Q: What does hybrid DFT (HSE06) give for a random solid solution of Sr2Cr0.5Al0.5TaO6 [Fm-3m] (remark: The cell didn't keep the structure that is given, since the atoms of one kind of site moved 0.14 Å together, so its values are those of a distorted form)?
A: The calculated band gap is 4.30 eV.

Q: What does DFT (r2SCAN) give for CaBi2O4 (calcium bismuth oxide) [C2/c]?
A: The formation energy is -1.88 eV per atom.

Task: estimate the DFT (r2SCAN) result for diffusion of interstitial oxygen in diamond-cubic C [Fd-3m] (neutral charge state).
Answer: migration barrier (in all three dimensions) 3.07 eV

Q: What does DFT (r2SCAN) give for the (11-24) surface of PrCuPb [P63/mmc] (ending in PrCuPb over PrCuPb)?
A: The work function is 3.62 eV.

Q: What does DFT (r2SCAN) give for Al and Ca on each other's sites in CaAl4 [I4/mmm] (charge: 0)?
A: The energy to exchange two nearby atoms is 2.79 eV.

Q: What does DFT (r2SCAN) give for Bi on Si's site next to interstitial Ni in diamond cubic Si [Fd-3m]?
A: The transition level above valence band (+1/0) is 0.69 eV.

Task: estimate the r2SCAN+rVV10 result for the (201) facet of As2Se2S [C2/m] (top layer Se, then S).
Answer: outer atoms move out from slab middle (Se) -0.03 Å

Task: estimate the r2SCAN+rVV10 result for a neutral cadmium vacancy in ordered Hg0.2Cd0.8Se [R3m] (3a site (0, 0, 0.4), Cd-rich conditions).
Answer: unrelaxed formation energy 3.82 eV and change of net moment 0.0 μB

Task: estimate the hybrid DFT (HSE06) result for the (001) facet of Ca3IrO6 (calcium iridium oxide) [P21/c] (top layer O, then 2 Ca, from the bulk band edges).
Answer: ionization energy 5.56 eV

Q: What does DFT (r2SCAN) give for the (111) facet of perovskite-type YRh3B (top layer B, then YRh3)?
A: The work function is 4.69 eV.

Task: estimate the r2SCAN+rVV10 result for a neutral selenium vacancy in MoSeS [P-6m2] (Se-rich limit).
Answer: unrelaxed formation energy 2.96 eV and change of net moment 0.0 μB

Task: estimate the hybrid DFT (HSE06) result for a gold vacancy in SrAu2SnSe4 (strontium gold tin selenide) [I222].
Answer: transition level above valence band (0/-1) 0.04 eV and transition level below conduction band (0/-1) 1.27 eV

Task: estimate the r2SCAN with HSE06 band edges result for strontium-site lithium in Sr2ZnN2 (strontium zinc nitride) [I4/mmm].
Answer: transition level above valence band (0/-1) 0.06 eV and transition level below conduction band (0/-1) 1.61 eV

Task: estimate the DD-RSH-CAM result for calcium-site lithium in CaZn2As2 (calcium zinc arsenide) [P-3m1].
Answer: transition level above valence band (0/-1) 0.01 eV and transition level below conduction band (0/-1) 1.34 eV

Q: What does r2SCAN with HSE06 band edges give for lanthanum-site magnesium in La2ScAlO6 (lanthanum scandium aluminum oxide) [P21/c]?
A: The zero phonon line (electron capture at charge 0) is 5.08 eV, the relaxation energy (electron capture at charge 0) is 1.22 eV, the mean phonon energy (electron capture at charge 0) is 60 meV, the lower bound on the Huang Rhys factor (electron capture at charge 0) is 20.2, the classical barrier to nonradiative capture (electron capture at charge 0) is 3.07 eV and the emission peak if radiative (electron capture at charge 0) is 3.86 eV.

Q: What does DFT (r2SCAN) give for a random solid solution of SrxBa1−xBi2Ta2O9 (x = 0.5) [I4/mmm] (remark: The cell didn't keep the structure that is given, since the atoms of one kind of site moved 0.47 Å together, so its values are those of a distorted form)?
A: The formation energy is -2.58 eV per atom.